DFT results

With r2SCAN+rVV10, we obtain for Te2Se [C2] a calculated direct gap Eg^dir of 0.59 eV.